gaseous BMe2(OCH2CF3), name: dimethyl(2,2,2-trifluoroethoxy)borane by G0W0@ωB97X-D3(BJ)//ωB97X-D3(BJ) (remark: not checked against measurements) => binding energy of occupied level 23 counted down from the HOMO, degenerate levels counted once 38.3 eV, binding energy of occupied level 24 counted down from the HOMO, degenerate levels counted once 41.0 eV